First-principles data

crystal; case; functional; remark; direct multiphonon hole capture cross-section at 300 K, charge state +1 [cm²]; direct multiphonon hole capture cross-section at 150 K, charge state +1 [cm²]; direct multiphonon hole capture cross-section at 450 K, charge state +1 [cm²]; hole trapping coefficient at 300 K via direct multiphonon emission, trap charge state +1 prior to capture [cm³/s]; E_a of the hole-capture cross-section σ_p(T) around 300 K (initial charge state q = +1) [eV]
c-Si; Pt–Ge defect pair (PtSi–GeSi), net spin 0 μB at charge +2 and 1 μB at charge +1; HSE06 + one-dimensional multiphonon theory; "the pair isn't bound at some charges; such values missed their lab check badly, and real capture can be far faster"; 2.7e-16; 1.3e-16; 3.3e-16; 4.1e-09; 0.02